{"formula": "Sr2AlTaO6", "sg": "C2/m", "case": "ε_[010] = +3%, uniaxial", "xc": "HSEsol", "theoretical band gap [eV]": 4.95}
{"formula": "double perovskite Cs2AgInF6", "sg": "Fm-3m", "xc": "PBE0", "theoretical band gap [eV]": 4.76}
{"formula": "BaMnO3", "sg": "P6_3mc", "case": "without spin polarization", "xc": "PBEsol", "theoretical band gap [eV]": 0.00}
{"formula": "TiSiO4", "sg": "P2", "case": "ε_[010] = +1.6%, uniaxial", "xc": "r²SCAN", "theoretical band gap [eV]": 4.45}